Calculated properties

Q: What does CHGNet 0.3.0 (machine-learned potential) give for Cu3Au-type VPt₃ (-1.5% uniaxial strain along [001]) (remark: without LO-TO splitting)?
A: The highest Γ-point phonon frequency is 147 1/cm.